Mg2GeSnO6 (Cc, monoclinic) (+1.5% biaxial strain in (100), no Poisson relaxation) was studied in AM05, where its calculated VBM–CBM gap equals 2.06 eV.

sodium bismuth sulfide (I41/amd, tetragonal) (+1% equibiaxial strain in (001)) was studied in PBEsol, where its strain component in the direction normal to (001) equals -0.399 %.

Within PET-OMat-S (machine-learned potential), YScAlN3 (P3m1) is found to have a bulk modulus B_0 of 186 GPa.

Within PBE, Sr2TiRuO6 (P4/mbm, tetragonal) (+1% equibiaxial strain in (001)) is found to have a net spin moment of 0.18 μB/atom.